DFT results

When trigonal InGaTe (P3m1, No. 156) is calculated with HISS+SOC, the calculated band gap is 0.00 eV.

We ran HISS+SOC on Ga2IBr (C2/m) and found that its calculated band gap is 1.28 eV.

When BaNi2P4 (Immm) is calculated with HSE06, the calculated band gap is 0.00 eV.

We ran HSE06 on tetragonal MgInAlTe₄ (I4̄, No. 82) (uniaxial strain ∥ [100]: -1%) and found that its calculated band gap is 2.20 eV.

When orthorhombic YBi₃O₄Se₂ (Amm2, No. 38) (+1% (001) biaxial strain, out-of-plane dimension fixed) is calculated with HSE06, the calculated band gap is 2.00 eV.

When tetragonal Cs₂ZnCl₄ (I4/mmm, No. 139) is calculated with PBE0, the calculated band gap is 5.54 eV.

When Na2Li2CaP2 (R-3m) (-1.6% uniaxial strain along [1-100]) is calculated with RS-DDH, the calculated band gap is 2.00 eV.

We ran r2SCAN on TiZrNi2 (Amm2) (on the lattice of ScZrNi2) and found that its calculated band gap is 0.00 eV.

We ran evGW0@PBEsol on monoclinic TeS₂ (C2, No. 5) ((100) plane strained biaxially by +1.2%) and found that its calculated band gap is 1.73 eV.

When monoclinic In₅N₂PSbAs (Cm, No. 8) is calculated with HLE17, the calculated band gap is 0.00 eV.

We ran LDA on rhombohedral SrAuNiZn (R3m, No. 160) and found that its calculated band gap is 0.00 eV.

When tetragonal Cs₂TaSI₅ (I4mm, No. 107) is calculated with r2SCAN+rVV10+SOC, the calculated band gap is 0.90 eV.

When wurtzite SiGe (external pressure of 2 GPa) is calculated with r2SCANh, the calculated band gap is 1.06 eV. When Si0.5Ge0.5 (alloy, amorphous) is measured, the optical gap is 1.43 eV (film, hydrogenated a-Si,Ge:H, about 50 at.% Ge, magnetron sputtered, Tauc plot).

We ran rev-vdW-DF2 on triclinic KSnSe₃ (P1̄, No. 2) and found that its calculated band gap is 0.91 eV.

When rhombohedral Mg₂STe (R3m, No. 160) (+4.5% (0001) biaxial strain, out-of-plane dimension fixed) is calculated with TASK, the calculated band gap is 3.74 eV.

When tetragonal CuRh₃ (P4/mmm, No. 123) (with the lattice vectors of IrRh₃) is calculated with HSE06, the calculated band gap is 0.00 eV.